Relaxed structures from a DFT study of these cases:
- a Si dangling bond (backed by two Si and one O) with added F near the interface of Hf0.5Zr0.5O2/SiO2 on Si(001)
- a Si dangling bond (backed by two Si and one O) near the interface of Hf0.5Zr0.5O2/SiO2 on Si(001)

They can include metastable forms and reference structures, such as a clean host or a free molecule. Learned potentials proposed many of the starting structures, and made any amorphous part.

A periodic cell (FH3Hf17O130Si122Zr16), relaxed in r2SCAN:
289
Lattice="10.8885 0 0 0 10.8885 0 1.0861 -0.355 38.0228" pbc="T T T"
O 2.854 2.74 0.145
O 8.325 8.116 0.201
Si 4.036 3.862 0.288
Si 9.465 9.276 0.265
Si 1.59 1.746 0.414
Si 2.001 7.045 0.392
Si 7.214 6.97 0.497
Si 4.093 9.38 0.46
Si 7.519 1.807 0.572
Si 9.189 3.587 0.609
Si 0.243 8.154 1.549
Si 2.821 0.07 1.617
Si 8.489 0.027 1.718
Si 5.679 2.787 1.653
Si 3.035 5.464 1.731
Si 8.317 5.39 1.805
Si 5.648 8.191 1.751
Si 0.106 2.772 1.859
Si 4.277 1.385 2.98
Si 9.79 6.801 3.008
Si 1.535 9.535 3.005
Si 1.567 4.161 3.08
Si 4.349 6.806 3.138
Si 7.042 9.579 3.053
Si 9.791 1.299 3.2
Si 6.932 4.107 3.164
Si 5.635 0.032 4.389
Si 2.936 2.743 4.386
Si 8.355 2.71 4.447
Si 0.221 5.495 4.45
Si 2.92 8.195 4.394
Si 8.41 8.173 4.379
Si 5.653 5.47 4.544
Si 0.264 10.842 4.502
Si 1.614 1.377 5.799
Si 6.987 1.367 5.791
Si 4.258 4.085 5.813
Si 9.739 4.096 5.785
Si 7.064 6.842 5.815
Si 1.575 6.85 5.793
Si 4.292 9.549 5.773
Si 9.742 9.503 5.806
Si 8.368 0.002 7.126
Si 0.22 2.733 7.143
Si 2.917 5.477 7.147
Si 5.668 8.196 7.149
Si 2.958 0.023 7.172
Si 5.643 2.734 7.15
Si 8.399 5.455 7.175
Si 0.212 8.164 7.175
Si 4.321 1.385 8.538
Si 9.723 1.366 8.489
Si 1.568 4.12 8.506
Si 7.005 4.088 8.512
Si 4.301 6.814 8.506
Si 1.576 9.534 8.513
Si 7.034 9.552 8.519
Si 9.751 6.812 8.552
Si 11.062 -0.016 9.845
Si 5.7 0.03 9.885
Si 8.354 2.712 9.867
Si 2.961 2.789 9.854
Si 11.103 5.447 9.902
Si 5.655 5.451 9.877
Si 2.956 8.184 9.872
Si 8.374 8.182 9.895
Si 1.567 1.385 11.093
Si 9.689 4.088 11.216
Si 1.591 6.826 11.236
Si 6.995 6.82 11.242
Si 4.358 9.541 11.215
Si 7.033 1.365 11.306
Si 4.324 4.11 11.291
Si 9.712 9.542 11.286
Si 2.971 0.09 12.423
Si 11.066 2.66 12.456
Si 2.971 5.52 12.625
Si 8.344 5.464 12.598
Si 5.685 8.188 12.65
Si 11.116 8.179 12.6
Si 8.336 -0.032 12.717
Si 5.685 2.735 12.68
Si 1.536 4.046 13.734
Si 1.673 9.613 13.772
Si 4.286 1.316 13.952
Si 9.79 1.331 13.955
Si 9.738 6.82 13.954
Si 7.017 4.126 14.058
Si 4.259 6.926 14.068
Si 7.006 9.488 14.175
Si 2.633 2.522 15.089
Si 10.945 5.19 15.096
Si 0.564 0.191 15.193
Si 8.734 2.974 15.22
Si 3.284 8.779 15.247
Si 5.852 5.776 15.338
Si 5.1 10.406 15.265
Si 8.246 7.854 15.481
O 1.575 1.398 15.635
O 9.853 4.09 15.706
O 7.065 6.772 15.792
H 0.852 5.821 16.173
O 3.07 3.334 16.428
O 8.185 2.201 16.552
O 11.209 10.258 16.596
H 5.376 -0.048 16.665
O 5.101 5.433 16.744
O 2.496 8.657 16.714
O 8.918 8.119 16.964
Si 1.293 9.37 17.566
O 6.487 3.594 17.905
Si 7.861 2.747 18.042
Si 2.595 3.391 17.974
O 10.03 5.931 17.991
O 1.07 3.99 18.08
Si 5.31 4.676 18.148
Si 9.789 7.521 18.209
O 11.23 8.255 18.251
O 9.231 3.494 18.534
O 2.673 1.909 18.592
O 3.827 4.221 18.66
Si 10.509 4.519 18.651
O 1.98 10.268 18.725
O 7.432 1.549 19.013
O 5.93 5.607 19.319
Si 2.073 0.771 19.554
O 9.001 7.756 19.637
O 0.568 1.276 19.921
O 6.645 10.115 20.007
O 10.754 4.787 20.219
Si 7.522 0.58 20.29
O 9.118 0.278 20.452
Si 6.384 5.237 20.832
O 2.942 0.606 20.901
Si 10.381 1.046 21.079
O 7.839 4.598 21.092
Si 9.213 8.032 21.228
Hf 6.001 8.84 21.345
O 5.305 4.186 21.475
O 6.371 6.711 21.53
O 10.408 8.984 21.547
O 7.084 1.24 21.688
O 3.278 5.778 21.709
Zr 9.743 4.5 21.834
O 10.032 2.437 21.909
O 4.149 8.263 21.936
O 9.354 6.638 22.103
O 7.877 8.626 22.053
O 2.873 3.162 22.201
Si 3.911 4.384 22.238
O 1.555 7.69 22.196
O 11.015 0.301 22.376
Si 3.027 7.199 22.42
O 5.401 10.31 22.615
Hf 3.165 1.063 22.813
Zr 0.688 9.243 23.147
O 11.32 4.817 23.177
O 2.577 9.991 23.314
Zr 7.603 6.671 23.37
Hf 6.591 0.879 23.581
O 4.909 1.972 23.621
O 1.603 1.832 23.767
O 3.856 4.612 23.897
O 6.476 5.042 23.856
Hf 10.441 1.566 23.985
O 8.421 1.993 24.039
O 8.874 4.896 23.965
O 3.35 7.215 24.093
O 5.886 7.641 24.094
Hf 1.862 3.842 24.215
Zr 4.438 9.222 24.171
O 11.486 7.848 24.724
Zr 10.445 6.037 24.79
O 8.742 7.483 24.843
O 10.632 10.651 24.797
O 6.26 10.171 24.929
Hf 5.048 5.951 25.03
O 3.724 0.343 25.113
Zr 7.528 3.639 25.067
O 11 3.097 25.301
O 1.409 5.487 25.512
O 6.591 1.698 25.59
Zr 4.551 2.23 25.794
O 2.708 3.031 25.956
O 5.599 4.05 25.973
Hf 2.159 7.331 26.07
O 3.718 8.776 26.091
O 6.719 6.288 26.365
O 3.78 6.057 26.569
O 8.634 9.76 26.593
O 9.796 6.005 26.669
Zr 6.83 -0.242 26.817
Hf 8.312 7.596 26.848
Hf 10.536 10.454 26.845
O 1.467 0.799 26.922
O 1.273 9.132 26.934
O 8.007 3.759 26.973
Zr 3.031 10.483 26.973
O 9.94 1.483 27.115
Hf 0.929 2.737 27.207
O 4.725 0.884 27.408
O 6.524 8.799 27.63
Zr 6.502 4.934 27.947
O 1.892 6.877 28.108
O 9.962 7.929 28.118
O 7.297 1.142 28.25
O 10.399 3.933 28.27
O 2.247 3.765 28.395
Hf 8.886 2.517 28.465
O 4.907 3.648 28.481
Zr 3.356 5.477 28.56
O 8.027 6.183 28.614
Hf 9.959 5.87 28.835
O 5.215 6.404 28.925
O 10.612 10.344 28.939
O 2.777 9.707 28.959
Zr 11.714 8.522 29.063
Zr 5.616 1.884 29.275
O 0.909 1.873 29.433
O 7.297 3.476 29.478
Hf 5.78 8.331 29.468
O 5.418 10.468 29.723
O 3.733 1.5 29.962
O 11.077 6.935 30.211
Hf 2.352 2.957 30.285
O 9.255 1.887 30.358
O 2.914 5.093 30.456
O 7.385 8.195 30.465
Hf 3.616 10.36 30.6
Zr 10.886 0.495 30.675
O 9.545 4.688 30.81
O 4.421 8.472 30.981
O 0.907 9.368 30.986
O 5.835 2.525 31.331
Zr 7.916 3.259 31.495
O 1.975 0.87 31.687
O 1.042 3.69 31.725
Si 10.573 4.515 32.034
Si 7.712 8.418 32.03
O 3.488 3.363 32.165
O 7.077 4.97 32.16
Hf 11.166 7.87 32.235
O 2.398 7.222 32.347
O 9.175 7.864 32.299
O 9.88 0.124 32.395
O 7.465 9.971 32.383
Si 4.83 2.604 32.611
Zr 2.513 5.184 32.562
O 7.788 1.717 32.729
O 11.222 5.821 32.718
O 3.218 9.845 32.78
O 6.506 7.617 32.865
Si 8.398 0.258 33.022
O 4.28 1.118 32.995
Hf 4.063 7.965 33.048
Si 2.763 0.484 33.08
O 9.757 3.604 33.143
O 4.735 5.962 33.054
Si 6.382 5.964 33.194
O 5.438 3.335 33.938
O 11.205 8.725 34.025
O 1.935 0.786 34.399
O 2.432 5.221 34.526
O 8.24 0.07 34.641
O 7.193 5.845 34.603
Si 9.982 3.446 34.804
O 3.41 7.64 34.908
O 11.509 2.892 35.145
O 8.789 2.515 35.331
O 9.264 7.475 35.336
O 3.484 2.559 35.418
O 9.644 4.92 35.364
Si 1.957 1.967 35.522
Si 5.112 2.818 35.467
Si 2.443 6.481 35.542
Si 10.757 8.153 35.456
O 6.2 1.599 35.624
Si 8.494 6.067 35.563
Si 7.807 1.253 35.653
O 11.824 6.999 35.841
O 5.434 3.832 36.707
O 10.807 9.244 36.692
O 1.862 1.285 36.992
O 2.883 5.91 37.001
O 8.179 0.806 37.149
O 7.879 5.994 37.066
F 5.854 9.621 37.161
H 10.763 3.652 37.302
O 4.112 7.902 38

A periodic cell (FH3Hf17O130Si122Zr16), relaxed in HSE06:
289
Lattice="10.8885 0 0 0 10.8885 0 1.0861 -0.355 38.0228" pbc="T T T"
O 3.015 8.256 0.005
O 2.855 2.723 0.169
O 8.325 8.107 0.226
Si 4.034 3.844 0.298
Si 9.465 9.263 0.274
Si 1.591 1.731 0.423
Si 1.996 7.037 0.393
Si 7.212 6.963 0.504
Si 4.088 9.372 0.477
Si 7.515 1.798 0.585
Si 9.18 3.573 0.634
Si 2.818 0.061 1.633
Si 0.239 8.142 1.558
Si 8.485 0.013 1.722
Si 5.674 2.775 1.666
Si 3.028 5.452 1.73
Si 8.309 5.382 1.817
Si 5.645 8.179 1.759
Si 0.103 2.756 1.866
Si 4.273 1.376 2.991
Si 9.786 6.791 3.013
Si 1.529 9.524 3.011
Si 1.563 4.15 3.082
Si 4.342 6.793 3.139
Si 7.038 9.568 3.058
Si 9.785 1.285 3.202
Si 6.925 4.098 3.171
Si 5.631 0.022 4.392
Si 2.931 2.735 4.388
Si 8.351 2.7 4.445
Si 0.216 5.484 4.449
Si 2.916 8.184 4.394
Si 8.406 8.163 4.381
Si 5.645 5.461 4.547
Si 0.258 10.83 4.505
Si 1.608 1.368 5.797
Si 6.982 1.359 5.788
Si 4.251 4.077 5.814
Si 9.734 4.086 5.781
Si 1.57 6.841 5.79
Si 7.059 6.833 5.813
Si 4.287 9.539 5.77
Si 9.736 9.494 5.806
Si 8.363 -0.005 7.12
Si 0.214 2.725 7.138
Si 5.638 2.726 7.145
Si 2.91 5.47 7.143
Si 5.663 8.188 7.144
Si 2.953 0.014 7.166
Si 8.394 5.446 7.169
Si 0.208 8.155 7.171
Si 4.315 1.376 8.531
Si 9.717 1.359 8.482
Si 1.561 4.113 8.498
Si 7 4.08 8.503
Si 4.295 6.808 8.498
Si 9.745 6.804 8.543
Si 1.572 9.526 8.504
Si 7.028 9.545 8.51
Si 11.057 -0.023 9.832
Si 2.955 2.783 9.841
Si 5.695 0.023 9.874
Si 8.349 2.706 9.857
Si 5.649 5.444 9.864
Si 11.099 5.44 9.891
Si 2.953 8.18 9.862
Si 8.368 8.175 9.882
Si 1.561 1.379 11.076
Si 9.684 4.083 11.202
Si 1.587 6.82 11.222
Si 6.988 6.814 11.225
Si 4.355 9.535 11.204
Si 7.028 1.358 11.293
Si 4.317 4.105 11.276
Si 9.707 9.536 11.269
Si 2.968 0.087 12.405
Si 11.06 2.653 12.437
Si 2.969 5.518 12.608
Si 8.338 5.462 12.578
Si 5.682 8.18 12.635
Si 11.111 8.174 12.58
Si 8.331 -0.04 12.699
Si 5.678 2.73 12.66
Si 1.532 4.043 13.708
Si 1.67 9.607 13.748
Si 4.279 1.313 13.932
Si 9.783 1.324 13.933
Si 9.731 6.818 13.932
Si 7.012 4.124 14.031
Si 4.257 6.921 14.055
Si 7.005 9.478 14.155
Si 2.624 2.522 15.068
Si 10.934 5.181 15.064
Si 0.562 0.187 15.163
Si 8.723 2.969 15.193
Si 3.283 8.779 15.221
Si 5.098 10.4 15.232
Si 5.856 5.769 15.322
Si 8.245 7.849 15.469
O 1.566 1.396 15.595
O 9.839 4.086 15.664
O 7.065 6.769 15.766
H 0.829 5.803 16.152
O 3.043 3.332 16.412
O 8.174 2.205 16.529
H 5.375 -0.061 16.633
O 11.214 10.26 16.568
O 5.125 5.414 16.733
O 2.503 8.671 16.691
O 8.915 8.107 16.954
Si 1.298 9.379 17.541
O 6.477 3.563 17.913
Si 7.863 2.737 18.024
Si 2.583 3.397 17.96
O 10.043 5.941 18
O 1.068 4.007 18.084
Si 5.314 4.659 18.139
Si 9.796 7.53 18.201
O 11.235 8.266 18.223
O 9.223 3.506 18.499
O 2.651 1.919 18.581
O 3.825 4.217 18.634
Si 10.502 4.522 18.65
O 1.976 10.277 18.703
O 7.468 1.533 18.998
O 5.933 5.582 19.317
Si 2.061 0.775 19.539
O 9.029 7.774 19.637
O 11.443 1.263 19.917
O 6.647 10.115 20.004
O 10.718 4.76 20.224
Si 7.523 0.578 20.287
O 9.114 0.272 20.48
Si 6.373 5.226 20.836
O 2.931 0.62 20.885
Si 10.381 1.042 21.087
O 7.821 4.586 21.117
Si 9.208 8.02 21.235
Hf 5.998 8.831 21.332
O 5.283 4.193 21.481
O 6.36 6.701 21.527
O 10.385 8.972 21.609
O 7.067 1.243 21.675
O 3.262 5.792 21.72
Zr 9.724 4.494 21.843
O 10.032 2.432 21.916
O 4.152 8.267 21.938
O 7.864 8.6 22.045
O 9.333 6.618 22.095
O 2.858 3.181 22.21
Si 3.895 4.399 22.245
O 1.561 7.719 22.2
O 11.028 0.302 22.377
Si 3.027 7.217 22.427
O 5.43 10.285 22.624
Hf 3.137 1.073 22.798
O 11.285 4.813 23.187
Zr 0.697 9.254 23.16
O 2.591 10 23.312
Zr 7.588 6.665 23.366
Hf 6.584 0.883 23.571
O 4.885 1.95 23.61
O 1.59 1.849 23.759
O 3.846 4.624 23.9
O 6.47 5.047 23.872
Hf 10.437 1.577 23.983
O 8.411 2.008 24.041
O 8.857 4.903 23.974
O 3.349 7.233 24.096
O 5.882 7.637 24.1
Hf 1.849 3.854 24.223
Zr 4.443 9.228 24.174
O 11.472 7.857 24.719
O 10.633 -0.224 24.796
Zr 10.429 6.05 24.783
O 8.725 7.47 24.834
O 6.242 10.189 24.944
Hf 5.042 5.952 25.043
O 3.712 0.347 25.129
Zr 7.509 3.646 25.073
O 11.005 3.09 25.309
O 1.388 5.505 25.499
O 6.574 1.715 25.567
Zr 4.538 2.219 25.771
O 2.707 3.034 25.948
O 5.587 4.047 25.983
Hf 2.152 7.341 26.069
O 3.704 8.792 26.083
O 6.706 6.293 26.38
O 3.762 6.066 26.57
O 8.628 9.772 26.587
O 9.792 6.019 26.66
Zr 6.833 -0.233 26.816
Hf 8.308 7.599 26.843
Hf 10.538 10.463 26.843
O 1.469 0.799 26.927
O 1.273 9.142 26.936
O 7.989 3.769 26.971
Zr 3.028 10.49 26.975
O 9.945 1.489 27.123
Hf 0.932 2.737 27.214
O 4.713 0.914 27.4
O 6.53 8.823 27.629
Zr 6.501 4.944 27.952
O 1.899 6.894 28.11
O 9.966 7.935 28.107
O 7.276 1.162 28.234
O 10.393 3.941 28.264
O 2.25 3.782 28.392
Hf 8.878 2.527 28.458
O 4.916 3.681 28.516
Zr 3.357 5.492 28.561
O 8.028 6.19 28.605
Hf 9.961 5.882 28.823
O 5.208 6.421 28.915
O 10.619 10.347 28.933
O 2.775 9.719 28.956
Zr 11.712 8.53 29.055
Zr 5.609 1.904 29.267
O 0.918 1.883 29.439
O 7.299 3.481 29.481
Hf 5.782 8.349 29.465
O 5.41 10.479 29.702
O 3.742 1.516 29.965
O 11.072 6.95 30.196
O 9.257 1.886 30.341
Hf 2.361 2.976 30.281
O 2.905 5.108 30.447
O 7.385 8.223 30.463
Hf 3.619 10.375 30.594
Zr 10.888 0.501 30.659
O 9.555 4.673 30.826
O 4.432 8.495 30.982
O 0.899 9.373 30.969
O 5.85 2.52 31.331
Zr 7.924 3.262 31.486
O 1.973 0.866 31.68
O 1.065 3.701 31.731
Si 10.59 4.514 32.043
Si 7.726 8.431 32.025
O 3.51 3.391 32.145
O 7.089 4.957 32.176
Hf 11.173 7.877 32.227
O 2.414 7.228 32.344
O 9.186 7.875 32.282
O 9.891 0.133 32.371
O 7.482 9.978 32.394
Si 4.835 2.613 32.602
Zr 2.525 5.199 32.552
O 7.819 1.729 32.715
O 11.243 5.828 32.699
O 3.227 9.856 32.774
O 6.529 7.619 32.857
Si 8.419 0.27 33.015
O 4.269 1.134 32.979
Hf 4.076 7.974 33.045
Si 2.761 0.489 33.073
O 4.756 5.98 33.051
O 9.794 3.61 33.164
Si 6.401 5.971 33.194
O 5.431 3.328 33.941
O 11.198 8.721 34.024
O 1.937 0.794 34.392
O 2.45 5.242 34.508
O 8.268 0.087 34.634
O 7.208 5.858 34.605
Si 10.004 3.449 34.821
O 3.428 7.652 34.904
O 11.526 2.893 35.175
O 8.812 2.516 35.337
O 9.278 7.468 35.347
O 3.496 2.54 35.43
O 9.649 4.917 35.383
Si 1.968 1.956 35.533
Si 5.121 2.804 35.468
Si 2.462 6.493 35.532
Si 10.767 8.15 35.458
O 6.222 1.598 35.61
Si 8.503 6.067 35.572
Si 7.827 1.259 35.652
O 11.845 7.008 35.833
O 5.436 3.804 36.719
O 10.81 9.228 36.704
O 1.878 1.264 36.996
O 2.893 5.922 36.993
O 7.882 5.998 37.071
O 8.184 0.819 37.153
F 5.844 9.609 37.176
H 10.743 3.637 37.324

A periodic cell (FH4Hf17O130Si122Zr16, charge -1), relaxed in r2SCAN:
290
Lattice="10.8885 0 0 0 10.8885 0 1.0861 -0.355 38.0228" pbc="T T T"
O 2.865 2.727 0.103
O 8.328 8.11 0.166
Si 4.042 3.855 0.282
Si 9.471 9.267 0.263
Si 1.604 1.733 0.41
Si 2.02 7.051 0.377
Si 4.116 9.385 0.411
Si 7.215 6.97 0.501
Si 7.525 1.803 0.563
Si 9.195 3.583 0.597
Si 0.251 8.137 1.534
Si 2.838 0.051 1.602
Si 5.693 2.786 1.642
Si 8.493 0.022 1.706
Si 3.042 5.465 1.714
Si 5.645 8.195 1.743
Si 0.116 2.77 1.844
Si 8.322 5.386 1.801
Si 4.293 1.38 2.955
Si 9.802 6.791 3.007
Si 1.541 9.521 2.981
Si 7.05 9.576 3.045
Si 1.567 4.173 3.063
Si 4.357 6.799 3.129
Si 9.786 1.303 3.185
Si 6.942 4.099 3.164
Si 2.952 2.749 4.336
Si 5.64 0.027 4.377
Si 2.928 8.191 4.38
Si 8.419 8.17 4.377
Si 8.379 2.724 4.459
Si 0.211 5.474 4.46
Si 5.659 5.465 4.541
Si 0.263 10.829 4.458
Si 1.637 1.361 5.699
Si 6.985 1.374 5.773
Si 9.805 4.034 5.837
Si 4.251 4.084 5.806
Si 7.084 6.825 5.817
Si 1.572 6.856 5.774
Si 4.315 9.528 5.763
Si 9.746 9.513 5.802
Si 2.97 0.015 7.126
Si 8.341 -0.002 7.116
Si 5.645 2.736 7.146
Si 2.923 5.505 7.135
Si 5.685 8.182 7.144
Si 0.331 2.627 7.236
Si 8.426 5.432 7.16
Si 0.214 8.164 7.171
F 1.441 1.511 8.327
Si 4.317 1.391 8.529
Si 9.645 1.364 8.501
Si 6.997 4.106 8.504
Si 1.573 4.2 8.517
Si 4.304 6.825 8.502
Si 9.736 6.824 8.544
Si 1.573 9.539 8.503
Si 7.024 9.55 8.516
Si 5.697 0.043 9.877
Si 11.036 -0.008 9.854
Si 8.316 2.723 9.874
Si 2.956 2.817 9.863
Si 5.647 5.458 9.879
Si 11.096 5.488 9.909
Si 2.946 8.19 9.864
Si 8.37 8.193 9.896
Si 1.561 1.394 11.111
Si 9.688 4.092 11.204
Si 6.991 6.828 11.235
Si 4.348 9.554 11.207
Si 7.019 1.37 11.319
Si 4.329 4.112 11.301
Si 1.588 6.844 11.252
Si 9.712 9.541 11.297
Si 2.967 0.099 12.434
Si 11.061 2.67 12.466
Si 2.973 5.526 12.626
Si 8.344 5.471 12.589
Si 5.678 8.198 12.642
Si 11.112 8.187 12.62
Si 8.332 -0.03 12.72
Si 5.681 2.741 12.697
Si 1.532 4.058 13.739
Si 1.672 9.622 13.787
Si 4.283 1.32 13.967
Si 9.782 1.337 13.961
Si 9.733 6.819 13.96
Si 7.024 4.136 14.059
Si 4.256 6.934 14.067
Si 6.998 9.496 14.175
Si 2.625 2.527 15.089
Si 10.943 5.195 15.105
Si 0.561 0.205 15.198
Si 8.737 2.987 15.222
Si 5.854 5.785 15.33
Si 3.283 8.783 15.254
Si 5.097 10.409 15.277
Si 8.236 7.86 15.474
O 1.563 1.416 15.661
O 9.861 4.09 15.737
O 7.058 6.781 15.816
H 0.842 5.832 16.186
O 3.072 3.34 16.433
O 8.175 2.218 16.56
O 11.206 10.269 16.61
H 5.377 -0.057 16.682
O 5.102 5.427 16.741
O 2.495 8.655 16.73
O 8.912 8.129 16.968
Si 1.29 9.373 17.565
O 6.48 3.597 17.949
Si 7.858 2.754 18.046
Si 2.594 3.398 17.971
O 10.021 5.938 18.005
O 1.068 3.991 18.092
Si 5.301 4.684 18.146
Si 9.782 7.532 18.203
O 11.224 8.264 18.264
O 2.676 1.919 18.602
O 9.226 3.498 18.557
Si 10.505 4.523 18.646
O 3.82 4.231 18.668
O 1.974 10.267 18.736
O 7.441 1.546 19.014
O 5.913 5.626 19.322
Si 2.07 0.775 19.548
O 8.994 7.762 19.64
O 11.455 1.285 19.923
O 6.646 10.115 20.009
O 10.753 4.792 20.221
Si 7.524 0.581 20.287
O 9.118 0.273 20.465
Si 6.373 5.241 20.825
O 2.936 0.61 20.903
Si 10.381 1.048 21.078
O 7.83 4.606 21.096
Si 9.206 8.032 21.226
Hf 5.997 8.837 21.336
O 5.299 4.187 21.474
O 6.361 6.711 21.536
O 10.396 8.987 21.561
O 7.08 1.24 21.687
O 3.271 5.779 21.707
Zr 9.738 4.501 21.822
O 10.028 2.436 21.913
O 4.144 8.264 21.941
O 9.352 6.639 22.106
O 7.868 8.622 22.055
O 2.865 3.164 22.202
Si 3.905 4.385 22.233
O 1.549 7.692 22.196
O 11.022 0.304 22.374
Si 3.022 7.2 22.419
O 5.399 10.307 22.611
Hf 3.158 1.063 22.808
Zr 0.684 9.246 23.148
O 11.314 4.817 23.175
O 2.575 9.991 23.316
Zr 7.598 6.666 23.365
Hf 6.587 0.877 23.575
O 4.904 1.97 23.617
O 1.6 1.832 23.769
O 3.851 4.612 23.893
O 6.47 5.038 23.853
Hf 10.438 1.567 23.98
O 8.417 1.991 24.038
O 8.868 4.894 23.967
O 3.344 7.214 24.092
O 5.882 7.637 24.098
Hf 1.857 3.842 24.211
Zr 4.436 9.219 24.166
O 11.482 7.848 24.723
Zr 10.44 6.037 24.783
O 8.736 7.482 24.84
O 10.625 10.65 24.793
O 6.259 10.168 24.924
Hf 5.043 5.948 25.026
O 3.724 0.341 25.113
Zr 7.524 3.638 25.062
O 10.996 3.095 25.299
O 1.404 5.487 25.509
O 6.586 1.695 25.587
Zr 4.547 2.226 25.79
O 2.705 3.03 25.952
O 5.595 4.046 25.97
Hf 2.156 7.329 26.066
O 3.715 8.774 26.088
O 6.717 6.284 26.361
O 3.776 6.054 26.564
O 8.629 9.758 26.59
O 9.792 6.004 26.664
Zr 6.825 -0.242 26.812
Hf 8.308 7.594 26.843
Hf 10.533 10.451 26.841
O 1.464 0.795 26.912
O 1.27 9.13 26.931
O 8.005 3.757 26.968
Zr 3.028 10.48 26.971
O 9.937 1.48 27.11
Hf 0.926 2.733 27.203
O 4.724 0.881 27.405
O 6.518 8.798 27.622
Zr 6.5 4.93 27.942
O 1.893 6.878 28.104
O 9.958 7.928 28.113
O 7.296 1.14 28.245
O 10.397 3.932 28.263
O 2.243 3.763 28.388
Hf 8.885 2.515 28.462
O 4.905 3.646 28.475
Zr 3.354 5.474 28.557
O 8.023 6.182 28.608
Hf 9.955 5.867 28.831
O 5.213 6.401 28.919
O 10.607 10.342 28.933
O 2.772 9.711 28.957
Zr 11.709 8.518 29.061
Zr 5.615 1.883 29.271
O 0.906 1.87 29.421
O 7.295 3.474 29.471
Hf 5.775 8.329 29.461
O 5.42 10.469 29.718
O 3.729 1.499 29.951
O 11.076 6.927 30.2
Hf 2.349 2.954 30.279
O 9.255 1.886 30.352
O 2.914 5.085 30.449
O 7.38 8.191 30.454
Hf 3.618 10.362 30.597
Zr 10.884 0.492 30.671
O 9.541 4.686 30.798
O 4.415 8.469 30.966
O 0.894 9.363 30.98
O 5.829 2.528 31.32
Zr 7.913 3.259 31.494
O 1.971 0.864 31.674
O 1.035 3.684 31.712
Si 10.567 4.51 32.026
Si 7.708 8.41 32.021
O 7.073 4.97 32.149
O 3.48 3.354 32.157
Hf 11.162 7.865 32.237
O 2.393 7.214 32.332
O 9.17 7.854 32.283
O 9.874 0.122 32.385
O 7.463 9.964 32.371
Si 4.825 2.6 32.605
Zr 2.507 5.176 32.561
O 7.778 1.708 32.71
O 11.217 5.814 32.709
O 3.211 9.838 32.766
O 6.5 7.613 32.855
Si 8.392 0.252 33.014
O 4.278 1.105 32.968
O 4.731 5.956 33.04
Hf 4.055 7.956 33.04
Si 2.757 0.478 33.071
O 9.747 3.599 33.129
Si 6.378 5.959 33.19
O 5.437 3.328 33.926
O 11.194 8.727 34.013
O 1.929 0.781 34.385
O 2.434 5.22 34.513
O 8.229 0.065 34.629
O 7.189 5.843 34.595
Si 9.977 3.441 34.798
O 3.405 7.636 34.89
O 11.505 2.884 35.12
O 8.778 2.51 35.307
O 9.637 4.918 35.345
O 9.258 7.472 35.312
O 3.479 2.557 35.384
Si 1.954 1.96 35.517
Si 5.106 2.814 35.462
Si 2.441 6.477 35.54
Si 10.749 8.152 35.452
Si 7.798 1.251 35.646
O 6.187 1.582 35.598
Si 8.49 6.066 35.564
O 11.817 6.99 35.808
O 5.44 3.828 36.689
O 10.81 9.239 36.679
O 1.868 1.277 36.977
O 2.88 5.903 36.986
O 8.162 0.799 37.135
O 7.877 5.995 37.06
H 5.855 9.595 37.219
H 10.751 3.649 37.281
O 4.12 7.897 37.94
